Simulation summary

| compound | symmetry | system | theory | remark | result | expt. |
|---|---|---|---|---|---|---|
| B2HfO6V | R-3 | - | r2SCAN+U | - | formation energy from the elements -2.96 eV per atom | - |
| HfO6Ta3 | R-3 | - | r2SCAN | - | ρ 9.77 g/cc; E_coh 7.61 eV per atom | - |
| α-stannous selenide | Pnma | - | r2SCAN+rVV10 | - | modulus of rigidity (G) 20 GPa; modulus of elasticity in tension 48 GPa | shear modulus 9.7 GPa (ultrasonic pulse echo), Young's modulus 39 GPa (α) |
| Al6Mg5O14 | R3 | - | HSE06 | - | calculated minimum direct energy gap 6.99 eV | - |
| Ca6La6ScGa6Al6Hf6SbO48 | R-3 | - | r2SCANh | - | calculated band-gap energy 2.95 eV | - |
| Fe3RuS8 | P2/m | - | HSE06 | - | calculated minimum direct energy gap 2.26 eV | - |
| O8Pd3Ti | Pm | temperature: 300 | r2SCAN | - | LTC in the direction of easiest heat flow at 300 K from the phonon Boltzmann equation at the r2SCAN level 30.50 W/(m K); average lattice thermal conductivity κ_L at 300 K without isotope scattering (Boltzmann transport equation, r2SCAN) 14.75 W/(m K); relative weight of four-phonon processes in the scattering of heat-conducting phonons at 300 K (r2SCAN Boltzmann transport) 12.2 %; cutoff MFP giving half of the total lattice thermal conductivity at 300 K by the BTE with the r2SCAN meta-GGA 53.3 nm; κ_L along a at 300 K (BTE, r2SCAN) 3.39 W/(m K); lattice thermal conductivity along the b axis at 300 K (BTE, r2SCAN) 30.50 W/(m K) | - |
| BaGe2Se5 | Fd-3m | - | r2SCAN+rVV10 | - | formation energy from the elements -0.86 eV per atom | - |
| carborundum (SiC) | P6cc | - | r2SCAN | - | hydrostatic charge constant (d_h) 0.0 pC/N; minimum principal strain per unit electric field along the polar axis -0.5 pC/N; largest shear piezoelectric strain constant 1.1 pC/N; maximum thickness-shear electromechanical coupling coefficient k² 0.3 % | - |
| In4SbAs3 | P-43m | - | r2SCAN+rVV10 | - | ρ 5.63 g/cc; E_hull (compound itself excluded from the hull) 18 meV/atom; E_coh 3.12 eV per atom; total density of states (TDOS) at E_F 0.00 per eV per atom | - |
| Nd2S4Sn | I-42d | (100) slab | r2SCAN | - | surface energy 0.44 J/m² | - |
| BeLiSb | F-43m | - | r2SCAN | - | K_0 58 GPa | - |
| KHgAuSnTe4 | C2 | - | r2SCAN | - | net spin moment 0.00 Bohr magnetons per atom | - |
| Au5Ca2Zn5 | Pmmm | - | r2SCAN | - | net spin moment 0.00 Bohr magnetons per atom | - |
| CSnV2 MAX phase | - | start: r²SCAN | G0W0@r2SCAN | - | τ_e at 2 eV (G₀W₀) 2.9 fs; G₀W₀ IMFP for 2 eV electrons 0.8 nm; G0W0 hole lifetime at 2 eV 5.0 fs; inelastic mean free path (IMFP) of 2 eV holes from G₀W₀ 1.8 nm; G₀W₀ IMFP for 5 eV electrons 0.6 nm | - |
| In3MoF6 | Fm-3m | wavelength: 193 | HSE06 with independent particles, at long wavelengths | - | static refractive index (HSE06, independent-particle approximation) 2.00; static-limit birefringence Δn(0) at the HSE06 independent-particle level 0.000 | - |
| Au6Ge3P12Si6Sn | R3m | (21-31) slab | r2SCAN | perhaps lowered by a distortion | surface energy 0.87 J/m² | - |
| AsIn4P3 | I-42m | (102) slab | r2SCAN+rVV10 | - | ionization energy 5.33 eV | - |
| GaAl2C | P63/mmc | - | G0W0@r2SCAN | - | τ_e at 2 eV (G₀W₀) 17.6 fs; G₀W₀ IMFP for 2 eV electrons 19.0 nm; G₀W₀ IMFP for 5 eV electrons 3.2 nm; G0W0 hole lifetime at 2 eV 7.9 fs; inelastic mean free path (IMFP) of 2 eV holes from G₀W₀ 6.2 nm | - |
| AlB4Mg2O | R-3m | - | r2SCAN | - | ρ 3.10 g/cc; E_hull (compound itself excluded from the hull) 46 meV/atom; E_coh 5.16 eV per atom; total density of states (TDOS) at E_F 0.04 per eV per atom | - |
| STe2 | C2 | temperature: 300 | r2SCAN+rVV10 | - | lattice thermal conductivity κ_L in the c direction at 300 K from the phonon BTE with the r2SCAN functional 3.39 W/(m K) | - |
| AcHg2 | Imma | - | PBEsol | - | net spin moment 0.00 Bohr magnetons per atom | - |
| AlCoMgO4 | Imma | - | r2SCAN+U | - | atomic volume 9.4 Å³ per atom | - |
| B4GeO14SiSr4 | P1 | - | r2SCAN | without LO-TO splitting | highest Γ-point phonon frequency 1409 cm-1 | - |
| Al2TeO6 | P42/mnm | temperature: 300 | r2SCAN | - | LTC in the direction of easiest heat flow at 300 K from the phonon Boltzmann equation at the r2SCAN level 36.02 W/(m K); average lattice thermal conductivity κ_L at 300 K without isotope scattering (Boltzmann transport equation, r2SCAN) 33.92 W/(m K); relative weight of four-phonon processes in the scattering of heat-conducting phonons at 300 K (r2SCAN Boltzmann transport) 1.7 %; cutoff MFP giving half of the total lattice thermal conductivity at 300 K by the BTE with the r2SCAN meta-GGA 97.2 nm; κ_L along a at 300 K (BTE, r2SCAN) 31.03 W/(m K); lattice thermal conductivity along the b axis at 300 K (BTE, r2SCAN) 31.03 W/(m K) | - |
| Be2C3Ti2 | R-3m | - | r2SCAN | - | line resistivity at 8 nm linewidth and 300 K (square cross-section, r2SCAN) 33.9 μΩ·cm | - |
| beta1-NiZn | P4/mmm | - | PBEsol | - | mean linear thermal expansion coefficient at 300 K (full QHA, PBEsol) 14.2 ppm/K; PBEsol share of the thermal expansion from γ > 0 modes offset by γ < 0 modes at 300 K 0.00 % | - |
| CaFLaO3 | Cm | - | r2SCAN | - | atomic volume 14.3 Å³ per atom | - |
| BaBr3Cl11W6 | P1 | - | r2SCAN | - | net spin moment 0.00 Bohr magnetons per atom | - |
| SrBeI4 | I41/a | - | r2SCAN+rVV10 | - | net spin moment 0.00 Bohr magnetons per atom | - |
| WSe2 | P-6m2 | carriers: electrons | full matrix elements in PBEsol, on HSE06's bands | - | electron mobility μ_e (full matrix elements) 820 cm2/V·s | - |
| CsGaP2 | P21 | temperature: 900, carriers: holes, doping: 19 | AMSET, without screening, in r2SCAN with spin-orbit coupling | - | hole mobility at 900 K (AMSET) 1 cm2/V·s; Seebeck coefficient calculated with AMSET at 900 K and a hole concentration of 10¹⁹ cm⁻³ 643 μV K⁻¹; maximum p-type power factor at 900 K from AMSET 11.2 μW/(cm K²) | - |